DFT results

Q: What does PBEsol give for a substitutional Ru impurity at the Pt site (Ru(Pt)) (next to 6 Te) in mitrofanovite Pt3Te4 (1/12 substitution)?
A: The substitution energy is 0.97 eV.

Q: What does OFR2 give for a substitutional In impurity at the Zn site (In(Zn)) in ZnNi2Se4 in I41/amd, tetragonal (1/4 substitution) (remark: doubtful: it includes the strain energy of another functional's geometry)?
A: The substitution energy is 0.31 eV.

Q: What does PBEsol give for a substitutional Sb impurity at the Te site (Sb(Te)) in Sn3Te2S2 in P-1, triclinic (1/10 substitution)?
A: The substitution energy is 0.65 eV.

Task: estimate the PET-MAD-S 1.6 (machine-learned potential) result for a substitutional W impurity at the Hf site (W(Hf)) (site 3 of 4) in Hf4TaNb3N8 in Pm, monoclinic (1/8 substitution).
Answer: substitution energy 3.50 eV

Task: estimate the PET-OMat-S (machine-learned potential) result for Te substituting for As in Ga6N2P3As in P3m1 (1 in 4).
Answer: substitution energy 0.68 eV

Q: What does LDA give for Sb substituting for Se (next to 6 Pb) in Pb3Sn2S3Se2 in Cm (1 in 6) (remark: doubtful: it includes the strain energy of another functional's geometry)?
A: The substitution energy is 1.77 eV.

Q: What does HSE06 give for a substitutional Li impurity at the Ti site (Li(Ti)) in CaTi2O4 in Cmcm, orthorhombic (1/12 substitution)?
A: The substitution energy is 0.06 eV.

Task: estimate the rev-vdW-DF2 result for Al substituting for Si in SiSTe in P-1 (1 in 12).
Answer: substitution energy -0.51 eV

Task: estimate the HSE06 result for Ti substituting for Mg in Mg2PN3 in Cmc21 (1 in 12).
Answer: substitution energy 0.88 eV

Q: What does SevenNet-0 (machine-learned potential) give for a substitutional S impurity at the I site (S(I)) (site 2 of 2) in β-bismuth monoiodide in C2/m, monoclinic (1/12 substitution) (remark: doubtful: it includes the strain energy of another functional's geometry)?
A: The substitution energy is 0.63 eV.

Q: What does HSE06 give for a substitutional Ge impurity at the Sn site (Ge(Sn)) (site 1 of 2) in tin disulfide in R-3m, rhombohedral (1/12 substitution) (remark: doubtful: it includes the strain energy of another functional's geometry)?
A: The substitution energy is 0.86 eV.

Task: estimate the rVV10 result for a substitutional Pb impurity at the Nb site (Pb(Nb)) (site 3 of 3) in niobium diselenide in P-6m2, hexagonal (1/12 substitution).
Answer: substitution energy 3.36 eV

Q: What does HSE06 give for a substitutional Ta impurity at the Zr site (Ta(Zr)) in Hf2ZrRhAu2Al3 in Amm2, orthorhombic (1/4 substitution) (remark: doubtful: it includes the strain energy of another functional's geometry)?
A: The substitution energy is 1.42 eV.

Task: estimate the r2SCAN result for a substitutional Pb impurity at the Bi site (Pb(Bi)) in LaBiO2Te in I4mm, tetragonal (1/5 substitution).
Answer: substitution energy 0.01 eV

Task: estimate the r2SCAN+D3(BJ) result for a substitutional Pt impurity at the Al site (Pt(Al)) (site 4 of 7) in MoAl4 in Cm, monoclinic (1/24 substitution).
Answer: substitution energy -0.96 eV

Q: What does PBEsol give for a substitutional Zn impurity at the Mg site (Zn(Mg)) in MgIn2GeN4 in I-42m, tetragonal (1/4 substitution)?
A: The substitution energy is 1.57 eV.

Q: What does r2SCAN+SOC give for Cd substituting for In (site 2 of 2) in Zr3In in P63/mmc (1 in 8)?
A: The substitution energy is 0.84 eV.

Q: What does PBEsol give for a substitutional Te impurity at the P site (Te(P)) in ordered InP0.4As0.6 in C2, monoclinic (1/6 substitution)?
A: The substitution energy is 0.53 eV.

Task: estimate the GAM result for a substitutional Sb impurity at the As site (Sb(As)) (site 1 of 2) in a sheet of As3Se4 (1/12 substitution) (remark: doubtful: it includes the strain energy of another functional's geometry).
Answer: substitution energy -0.43 eV

Task: estimate the SCAN result for a substitutional Br impurity at the Te site (Br(Te)) (site 2 of 2) in CsKNa2Te2 in P4mm, tetragonal (1/8 substitution) (remark: doubtful: it includes the strain energy of another functional's geometry).
Answer: substitution energy 0.41 eV

Task: estimate the r2SCAN+D4 result for a substitutional Cs impurity at the Ba site (Cs(Ba)) in Ba2SrAu in P4/mmm, tetragonal (1/16 substitution).
Answer: substitution energy 0.85 eV

Task: estimate the r2SCAN result for a substitutional Ru impurity at the Al site (Ru(Al)) in rhombohedral lanthanum aluminate in R-3c, rhombohedral (1/8 substitution) (remark: doubtful: the run may have ended in a false, metastable or unconverged electronic or spin state).
Answer: substitution energy 6.90 eV

Q: What does SevenNet-l3i5 (machine-learned potential) give for a substitutional Sn impurity at the In site (Sn(In)) (site 2 of 2) in Mg12PtIn3 in P4/mmm, tetragonal (1/6 substitution)?
A: The substitution energy is -0.18 eV.

Task: estimate the PBEsol result for a substitutional Cl impurity at the O site (Cl(O)) (site 2 of 4) in Ba3ZrTa2O9 in P4/mmm, tetragonal (1/18 substitution).
Answer: substitution energy 4.57 eV